{"formula": "Mo2VReS8", "sg": "Cm", "case": "N_{S} defect (site 6 of 8), 1 in 16", "xc": "HSE06+D3(BJ)", "average DOS within approximately ±0.4 eV of the Fermi level [states/eV per atom]": 0.178}